Within DFT (LDA), disodium diselenide (No. 189) (remark: doubtful) is found to have a formation energy of -0.87 eV/atom. Measurements on NaSe (P-62m) find a formation enthalpy of -46.4 kcal/mol, or -1.01 eV/atom (298 K).
A15 V3Ir (No. 223) was studied in LDA (VWN), where its density of states within about 0.2 eV of the Fermi level equals 0.692 states/eV per atom.
Within DFT (r2SCAN), Cd3Mn3S2Se4 (No. 164) (remark: not the ground state) is found to have a volume of 20.7 Å³/atom.
Within HSEsol+SOC, TaRh2Zn (No. 225) is found to have a volume of 14.2 Å³/atom.
VPtGe (No. 11) was studied in hybrid DFT (HSE06), where its volume equals 14.3 Å³/atom.
Within r2SCAN+SOC, LaZr3 (No. 187) is found to have a formation energy of 0.12 eV/atom.
copper aluminum selenide (No. 84) ((001) in-plane biaxial strain of +1.5%) was studied in hybrid DFT (HSE06), where its strain normal to the (001) plane equals -0.108 %.
Within hybrid DFT (HSE06), LiSr2AgO4 (No. 123) (+3% strain along [001], no Poisson relaxation) is found to have a theoretical smallest direct gap of 2.466 eV, an energy relative to the unstrained cell of 6.297 meV/atom and a uniaxial stress, positive in tension of 4.768 GPa.
Within hybrid DFT (HSE06), La2WN4 (No. 70) is found to have a theoretical smallest direct gap of 2.617 eV.
Within DFT-PBEsol, MgPtO3 (Cmcm) is found to have a lowest optical phonon at the zone centre (negative if imaginary) of 88.78 cm⁻¹, a mean electronic relative permittivity of 7.101 and a long-wavelength refractive index (mean over directions) of 2.665.
Within DFT-PBEsol, L12 TiRh3 (-3% uniaxial deformation along [111]) is found to have a density of states within about 0.2 eV of the Fermi level of 0.892 states/eV per atom, a mean Fermi velocity of 4.165 10⁵ m/s, an energy relative to the unstrained cell of 18.89 meV/atom and a uniaxial stress, positive in tension of -14.91 GPa.
RbAu3S2 (P-3m1) was studied in DFT-PBEsol, where its lowest optical phonon at the zone centre (negative if imaginary) equals 43.92 cm⁻¹, its mean electronic relative permittivity equals 6.602 and its long-wavelength refractive index (mean over directions) equals 2.569.